[PBEsol] (OH + H)/Si(100)-(2×1) with one pair on every dimer and all pairs oriented alike along the row, band of the Hf-N stretch of N bonded to two C and Hf (mixed with the rock of CH3 bonded to N; 3 modes per cell) at the reacting site after the step O-H* + Hf(NEtMe)4 → O-Hf(NEtMe)3* + HNEtMe, 1.2 nm² cell (remark: not checked against measurements; the product may have lower forms): surface-normal component of the infrared intensity per cell = 2.8 km/mol
[rev-vdW-DF2] Q³ α-cristobalite SiO2(101) surface (4.9 SiOH nm⁻²), band of the Si-O stretch of OH bonded to Si (mixed with the motion of the slab's own bonds; the higher in wavenumber of 2 such; one mode per cell) at the reacting site after the step O-H* + HfCp(NMe2)3 → O-Hf(C5H5)(NMe2)2* + HNMe2, 1.6 nm² cell (remark: not checked against measurements; the product may have lower forms): surface-normal component of the infrared intensity per cell = 64 km/mol
[PBEsol] hydroxylated α-Al2O3(0001), with 15.3 bridging OH per nm², band of the antisymmetric C-H stretch of CH3 bonded to O (one mode per cell) at the reacting site after the step O-H* + Hf(MeCp)2Me(OMe) → O-Hf(MeCp)2(OMe)* + CH4, 1.4 nm² cell (remark: not checked against measurements; the product may have lower forms; rough, from few k-points): in-plane IR intensity per cell (x + y) = 31 km/mol
[rev-vdW-DF2] otherwise H-passivated (110) surface of Ge, band of the bend of GeH bonded to three Ge (mixed with the wag of AsH2 bonded to Ge; 5 modes per cell) at the reacting site after the step AsH3(g) → AsH2* + H* (at two bonded surface atoms (bare Ge and bare Ge)), 1.4 nm² cell (remark: not checked against measurements; the product may have lower forms): surface-normal component of the infrared intensity per cell = 7.3 km/mol